crystal	functional	remark	magnetic moment per atom [μB/atom]	experimental value
half-Heusler GdPdBi	DFT (r2SCAN)	in its own antiferromagnetic order	0.00	-
full-Heusler Co2TiSn	r2SCANh	-	0.50	saturation moment per atom 0.5 μB (L2_1 Heusler)